First-principles data

When PtSbTe (Pmn2_1) is calculated with r2SCAN+rVV10, the Pt 5d electron count per atom (filled states) is 8.9, the mean energy of the filled platinum 5d states measured from the Fermi level is -4.27 eV, the Sb 5s electron count per atom (filled states) is 1.8, the mean energy of the filled antimony 5s states measured from the Fermi level is -9.86 eV, the Sb 5p electron count per atom (filled states) is 3.1 and the mean energy of the filled antimony 5p states measured from the Fermi level is -4.21 eV.
We ran r²SCAN on Sc3Hf4TaN8 (R-3m) and found that its N 2p electron count per atom (filled states) is 4.2 and its mean energy of the filled nitrogen 2p states measured from the Fermi level is -5.48 eV.